Simulation summary

hydroxylated bixbyite Y$_{2}$O$_{3}$(111) (3.1 bridging OH/nm²) after adsorption of 3.1 HF/nm², removal of one surface atom as YF3(g), 1.94 nm^2 surface supercell; RPBE//r²SCAN+rVV10 (remark: not checked against measurements; a rebuilt layer, which a real surface needn't reach; an upper bound); ΔE$_{rem}$ (minimum over sites found, any ligands supplied by the surface): 4.24 eV
HF-covered Si(100), 1.7 molecules/nm² adsorbed on the clean p(2×2) buckled-dimer reconstruction, removal of one surface atom as SiF2(g), 1.18 nm^2 surface supercell; r²SCAN+rVV10 (remark: not checked against measurements; an upper bound); ΔE$_{rem}$ (minimum over sites found, any ligands supplied by the surface): 5.36 eV
initially bare (110) surface of rutile TiO$_{2}$ after exchanging 5.2 oxygen atoms per square nanometer for 2 fluorine atoms apiece, removal of one surface atom as TiF4(g), 1.15 nm^2 surface supercell; r²SCAN+rVV10 (remark: not checked against measurements; an upper bound; sensitive to the slab's thickness); ΔE$_{rem}$ (minimum over sites found, any ligands supplied by the surface): 4.12 eV
hydroxylated bixbyite In2O3(111), with 3.4 bridging OH per nm², after replacing 2.3 OH per nm² by Br, removal of one surface atom as InBr3(g), 1.78 nm² cell; HSE06//r²SCAN+rVV10 (remark: not checked against measurements; an upper bound); ΔE$_{rem}$ (minimum over sites found, any ligands supplied by the surface): 6.95 eV
initially bare TiN(100), after adsorbing 1.4 O per nm², removal of one surface atom as NO(g), 0.71 nm² cell; r²SCAN+rVV10 (remark: not checked against measurements; a rebuilt layer, which a real surface needn't reach; an upper bound); ΔE$_{rem}$ (minimum over sites found, any ligands supplied by the surface): 7.50 eV
F-covered W(110) at a coverage of 3.5 F atoms/nm², starting from the clean surface, removal of one surface atom as W(g), 0.85 nm^2 surface supercell; rev-vdW-DF2//r²SCAN+rVV10 (remark: not checked against measurements; an upper bound); ΔE$_{rem}$ (minimum over sites found, any ligands supplied by the surface): 9.53 eV
AlN(10-10), with one OH on each top Al and one H on each top N, after replacing 4.3 OH per nm² by Cl, removal of one surface atom as AlCl3(g), 0.93 nm^2 surface supercell; RPBE//r²SCAN+rVV10 (remark: not checked against measurements; an upper bound; the starting surface has a lower form); ΔE$_{rem}$ (minimum over sites found, any ligands supplied by the surface): 4.62 eV
F-covered Al(111) at a coverage of 7.3 F atoms/nm², starting from the clean surface, removal of one surface atom as AlF(g), 0.83 nm^2 surface supercell; rev-vdW-DF2//r²SCAN+rVV10 (remark: not checked against measurements; a rebuilt layer, which a real surface needn't reach; an upper bound); ΔE$_{rem}$ (minimum over sites found, any ligands supplied by the surface): 2.17 eV
hydroxylated rutile SnO2(110), with 4.7 terminal OH and 4.7 bridging OH per nm², after adsorbing 4.7 HF per nm², removal of one surface atom as H2O(g), 1.29 nm^2 surface supercell; RPBE//r²SCAN+rVV10 (remark: not checked against measurements; an upper bound; sensitive to the slab's thickness); ΔE$_{rem}$ (minimum over sites found, any ligands supplied by the surface): 0.61 eV
rearranged form of bare C54-TiSi2(001), after adsorbing 15.3 Cl per nm², removal of one surface atom as SiCl4(g), 1.57 nm^2 surface supercell; rev-vdW-DF2//r²SCAN+rVV10 (remark: not checked against measurements; a rebuilt layer, which a real surface needn't reach; an upper bound); ΔE$_{rem}$ (minimum over sites found, any ligands supplied by the surface): 0.60 eV
otherwise bare NiSi(010) slab (Pnma, with b the smallest lattice parameter) carrying 7.1 I adatoms per nm², removal of one surface atom as NiI2(g), 1.13 nm^2 surface supercell; rev-vdW-DF2//r²SCAN+rVV10 (remark: not checked against measurements; a rebuilt layer, which a real surface needn't reach; an upper bound; the starting surface has a lower form); ΔE$_{rem}$ (minimum over sites found, any ligands supplied by the surface): 4.15 eV
amorphous InGaZnO$_{4}$ with OH (rearranged, 3.4 HF adsorbed per nm²), removal of one surface atom as ZnF2(g), 1.16 nm^2 surface supercell; r²SCAN+rVV10 (remark: not checked against measurements; a rebuilt layer, which a real surface needn't reach; an upper bound; one patch of a glass that a learned potential made); ΔE$_{rem}$ (minimum over sites found, any ligands supplied by the surface): 4.52 eV
initially pristine α-Al$_{2}$O$_{3}$(0001) with HCl adsorbed at 5.1 nm⁻², removal of one surface atom as AlCl3(g), 1.37 nm^2 surface supercell; rev-vdW-DF2//r²SCAN+rVV10 (remark: not checked against measurements; an upper bound); ΔE$_{rem}$ (minimum over sites found, any ligands supplied by the surface): 5.81 eV
α-cristobalite SiO$_{2}$(101) (initially 4.9 F/nm²) after 3.7 (O → 2 F) exchanges per nm², removal of one surface atom as SiF4(g), 1.63 nm^2 surface supercell; RPBE//r²SCAN+rVV10 (remark: not checked against measurements; an upper bound); ΔE$_{rem}$ (minimum over sites found, any ligands supplied by the surface): 0.99 eV
hydroxylated β-Ga$_{2}$O$_{3}$(010) (5.8 terminal and 5.8 bridging OH/nm²) after adsorption of 1.5 HF/nm², removal of one surface atom as H2O(g), 1.37 nm^2 surface supercell; r²SCAN+rVV10 (remark: not checked against measurements; an upper bound); ΔE$_{rem}$ (minimum over sites found, any ligands supplied by the surface): 1.14 eV
F-covered Mo(100) at a coverage of 15.2 F atoms/nm², starting from the clean surface, removal of one surface atom as Mo(g), 0.79 nm^2 surface supercell; RPBE//r²SCAN+rVV10 (remark: not checked against measurements; an upper bound; r2SCAN+rVV10's magnetism here may be an artefact); ΔE$_{rem}$ (minimum over sites found, any ligands supplied by the surface): 6.80 eV
OH/H$_{2}$O-terminated GaN(0001) (3:1, one ligand on every top Ga) after OH-to-Cl exchange at 8.6 sites/nm², removal of one surface atom as GaCl3(g), 1.05 nm^2 surface supercell; RPBE//r²SCAN+rVV10 (remark: not checked against measurements; a rebuilt layer, which a real surface needn't reach; an upper bound; the polar slab has an unscreened field; the starting surface has a lower form); ΔE$_{rem}$ (minimum over sites found, any ligands supplied by the surface): 0.76 eV
clean C(100)-(2×1) surface of diamond, with symmetric dimers, after uptake of 19.8 F atoms/nm², removal of one surface atom as CF2(g), 1.01 nm^2 surface supercell; r²SCAN+rVV10 (remark: not checked against measurements; a rebuilt layer, which a real surface needn't reach; an upper bound; r2SCAN+rVV10's magnetism here may be an artefact; this coverage is unstable against its neighbours, or a lower structure was missed); ΔE$_{rem}$ (minimum over sites found, any ligands supplied by the surface): 1.36 eV
monolayer MoS$_{2}$ with 8.6 Cl per nm² adsorbed, removal of one surface atom as SCl2(g), 1.40 nm^2 surface supercell; rev-vdW-DF2//r²SCAN+rVV10 (remark: not checked against measurements; a rebuilt layer, which a real surface needn't reach; an upper bound; its electronic state is in doubt); ΔE$_{rem}$ (minimum over sites found, any ligands supplied by the surface): 2.13 eV
Si$_{0.5}$Ge$_{0.5}$(100)-(2×1), with one H on each dimer atom, after adsorbing 3.3 HF per nm², removal of one surface atom as SiF4(g), 1.23 nm^2 surface supercell; RPBE//r²SCAN+rVV10 (remark: not checked against measurements; a rebuilt layer, which a real surface needn't reach; an upper bound; one random arrangement of the alloy); ΔE$_{rem}$ (minimum over sites found, any ligands supplied by the surface): 0.82 eV
I-covered Cu(111) at a coverage of 1.5 I atoms/nm², starting from the clean surface, removal of one surface atom as Cu(g), 0.66 nm^2 surface supercell; RPBE//r²SCAN+rVV10 (remark: not checked against measurements; an upper bound); ΔE$_{rem}$ (minimum over sites found, any ligands supplied by the surface): 3.48 eV
F-covered NiAl(110) at a coverage of 17.3 F atoms/nm², starting from the clean surface, removal of one surface atom as AlF3(g), 0.92 nm^2 surface supercell; r²SCAN+rVV10 (remark: not checked against measurements; a rebuilt layer, which a real surface needn't reach; an upper bound); ΔE$_{rem}$ (minimum over sites found, any ligands supplied by the surface): 3.11 eV
initially clean wurtzite ZnO(10-10) surface after adsorption of 17.9 H atoms per nm², removal of one surface atom as H2O(g), 1.34 nm^2 surface supercell; HSE06//r²SCAN+rVV10 (remark: not checked against measurements; a rebuilt layer, which a real surface needn't reach; an upper bound); ΔE$_{rem}$ (minimum over sites found, any ligands supplied by the surface): 0.42 eV
rearranged form of fluorinated monoclinic HfO2(-111), with F, after replacing 2.3 O per nm² by 2 F each, removal of one surface atom as HfF4(g), 1.31 nm² cell; HSE06//r²SCAN+rVV10 (remark: not checked against measurements; a rebuilt layer, which a real surface needn't reach; an upper bound); ΔE$_{rem}$ (minimum over sites found, any ligands supplied by the surface): 2.15 eV
m-ZrO$_{2}$(-111), clean before modification, with 10.5 O nm⁻² converted to 2 F each, removal of one surface atom as ZrF4(g), 1.33 nm^2 surface supercell; RPBE//r²SCAN+rVV10 (remark: not checked against measurements; a rebuilt layer, which a real surface needn't reach; an upper bound); ΔE$_{rem}$ (minimum over sites found, any ligands supplied by the surface): 0.05 eV
F-covered InP(110) at a coverage of 12.2 F atoms/nm², starting from the clean surface, removal of one surface atom as PF3(g), 1.47 nm^2 surface supercell; r²SCAN+rVV10 (remark: not checked against measurements; a rebuilt layer, which a real surface needn't reach; an upper bound); ΔE$_{rem}$ (minimum over sites found, any ligands supplied by the surface): 2.22 eV
initially clean Ge(100)-p(2×2) with buckled dimers after adsorption of 3.1 O atoms per nm², removal of one surface atom as GeO(g), 1.28 nm^2 surface supercell; r²SCAN+rVV10 (remark: not checked against measurements; a rebuilt layer, which a real surface needn't reach; an upper bound); ΔE$_{rem}$ (minimum over sites found, any ligands supplied by the surface): 2.72 eV
rearranged hexagonal La$_{2}$O$_{3}$(0001) surface, hydroxylated with OH groups, with 2.5 F/nm² substituted one-for-one for OH, removal of one surface atom as LaF3(g), 1.20 nm^2 surface supercell; HSE06//r²SCAN+rVV10 (remark: not checked against measurements; an upper bound); ΔE$_{rem}$ (minimum over sites found, any ligands supplied by the surface): 5.18 eV
4H-SiC(0001), with one H on each top Si atom, after adsorbing 4.1 H per nm², removal of one surface atom as SiH4(g), 0.98 nm^2 surface supercell; r²SCAN+rVV10 (remark: not checked against measurements; a rebuilt layer, which a real surface needn't reach; an upper bound; on the hexagonally stacked one of this polytype's two terraces); ΔE$_{rem}$ (minimum over sites found, any ligands supplied by the surface): 1.46 eV
initially bare RuAl(110), after adsorbing 4.0 S per nm², removal of one surface atom as Ru(g), 1.00 nm² cell; r²SCAN+rVV10 (remark: not checked against measurements; an upper bound; r2SCAN+rVV10's magnetism here may be an artefact); ΔE$_{rem}$ (minimum over sites found, any ligands supplied by the surface): 7.95 eV
I-covered Ir(111) at a coverage of 5.2 I atoms/nm², starting from the clean surface, removal of one surface atom as IrI3(g), 0.76 nm^2 surface supercell; RPBE//r²SCAN+rVV10 (remark: not checked against measurements; an upper bound); ΔE$_{rem}$ (minimum over sites found, any ligands supplied by the surface): 6.12 eV
initially clean NiO(100) with 5.8 nm⁻² of O replaced, each by 2 Cl, removal of one surface atom as NiCl2(g), 1.38 nm^2 surface supercell; HSE06//r²SCAN+rVV10 (remark: not checked against measurements; a rebuilt layer, which a real surface needn't reach; an upper bound); ΔE$_{rem}$ (minimum over sites found, any ligands supplied by the surface): 1.70 eV